With SevenNet-0 (machine-learned potential), we obtain for quaternary Heusler CrFeCoGe a formation energy of -0.15 eV per atom. Calculations on tetragonal Sc4RhPd3 in P4/mmm with DFT (PBEsol) yield a formation energy of -0.92 eV per atom.